We ran GGA-PBEsol on MnFePtCo [Imm2] (-3.6% uniaxial strain along [100], other dimensions held) and found that its total magnetic moment per atom is 0.00 μ_B/atom.
We ran HISS on Gd3Co2Zn [P4/mmm] and found that its total magnetic moment per atom is 4.03 μ_B/atom.
We ran GGA-PBEsol on FeMn3Ni3 intermetallic [No. 1] (in the unit cell of FeMn3Pd3) and found that its total magnetic moment per atom is 0.00 μ_B/atom.
We ran DFT-LDA on CePt2Zn3 [P6/mmm] and found that its total magnetic moment per atom is 0.09 μ_B/atom.
We ran vdW-DF-C09 on Pt4NiCu5 intermetallic [No. 123] (in the unit cell of Pt4AuCu5) and found that its total magnetic moment per atom is 0.05 μ_B/atom.
We ran HSE on CoPd7 intermetallic [No. 225] and found that its total magnetic moment per atom is 0.63 μ_B/atom.
We ran vdW-DF-C09 on BaIrGeO6 [P312] (+2% biaxial strain in the (0001) plane) and found that its total magnetic moment per atom is 0.18 μ_B/atom.
We ran GGA-PBEsol on FeS2I [No. 12] (under biaxial strain of +4.5% in the (001) plane, other dimensions fixed) and found that its total magnetic moment per atom is 0.00 μ_B/atom.
We ran HSE on CsCr5Se8 [C2/m] (at 2 GPa) and found that its total magnetic moment per atom is 1.07 μ_B/atom.
When SrMnIn3 intermetallic [No. 221] (uniaxial [001] strain of +1%) is calculated with HLE16, the total magnetic moment per atom is 0.00 μ_B/atom.
When ε-Co3N (biaxial ε_∥ = -0.8%, (10-10) plane) is calculated with HSE, the total magnetic moment per atom is 1.00 μ_B/atom.
We ran GGA-PBEsol on La2Rh4FeBi3 intermetallic [No. 115] (remark: not the ground state) and found that its total magnetic moment per atom is 0.30 μ_B/atom.
When NiBe2BaB2O6F2 [No. 147] is calculated with r²SCAN, the total magnetic moment per atom is 0.14 μ_B/atom.
When Co3CuAl3 intermetallic [No. 160] (uniaxial [0001] strain of -1.5%) is calculated with HSE, the total magnetic moment per atom is 0.72 μ_B/atom.
We ran mBEEF on RuFeLaBaO6 [No. 113] and found that its total magnetic moment per atom is 0.66 μ_B/atom.
When EuHCl [No. 129] (uniaxial strain ∥ [110]: +1%, transverse dimensions constant) is calculated with HSE, the total magnetic moment per atom is 2.33 μ_B/atom.
When B20 MnSi is calculated with DFT-LDA, the total magnetic moment per atom is 0.37 μ_B/atom. In experiments on it, the saturation moment per atom is 0.2 μB (magnetization measurement).
We ran r²SCAN on Mn3Ir4 [I4/mmm] and found that its total magnetic moment per atom is 1.08 μ_B/atom.
When Fe2CoPd3Ni2 intermetallic [No. 160] (P = 6 GPa) is calculated with r²SCAN, the total magnetic moment per atom is 1.27 μ_B/atom.
We ran v2-sregTM on barium strontium iridium oxide (Ba3SrIr2O9) [No. 164] and found that its total magnetic moment per atom is 0.27 μ_B/atom.
We ran r²SCAN on Al4RhCo5WTi [No. 47] and found that its total magnetic moment per atom is 0.31 μ_B/atom.
When chromium niobium vanadium oxide (Cr2NbVO8) [No. 47] is calculated with GGA-PBEsol, the total magnetic moment per atom is 0.50 μ_B/atom.
We ran DFT-LDA on chromium tantalum hafnium carbide (Cr2TaHfC4) [No. 10] (remark: not the ground state) and found that its total magnetic moment per atom is 0.22 μ_B/atom.
We ran HSE on CoPt2Ni8 intermetallic [No. 12] (biaxial ε_∥ = +0.5%, (010) plane) and found that its total magnetic moment per atom is 0.88 μ_B/atom.
We ran v2-sregTM on FeIr2Ga [Fm-3m] (at 6 GPa) and found that its total magnetic moment per atom is 1.08 μ_B/atom.
We ran vdW-DF-C09 on Al4NiPtAgCo [No. 47] and found that its total magnetic moment per atom is 0.04 μ_B/atom.
When vanadium germanide (V5Ge3) [No. 193] (uniaxial [1-100] strain of -2%) is calculated with GGA-PBEsol, the total magnetic moment per atom is 0.11 μ_B/atom.
We ran r2SCAN+SOC on C8H32B6CrO2 [No. 14] (P = 4.5 GPa) (remark: not the ground state; doubtful: the run may have ended in a false, metastable or unconverged electronic or spin state) and found that its total magnetic moment per atom is 0.04 μ_B/atom.
When CuAu-type NiPt is calculated with PBEsol+SOC, the total magnetic moment per atom is 0.41 μ_B/atom. Measurements on NiPt (disordered, Fm-3m) find a saturation moment per atom of 0.25 μB (disordered, vibrating sample magnetometer).
We ran DFT-LDA on iron selenide (FeSe) [No. 194] (remark: not the ground state) and found that its total magnetic moment per atom is 1.13 μ_B/atom.
We ran HSE on VAu2 [Immm] (remark: not the ground state; doubtful: it relaxed to a cell whose proportions differ from the given one's by over 8%) and found that its total magnetic moment per atom is 0.91 μ_B/atom.
We ran GGA-PBEsol on μ-Nb6Co7 [R-3m] (+2% uniaxial strain along [0001], other dimensions held) (remark: doubtful) and found that its total magnetic moment per atom is 0.00 μ_B/atom.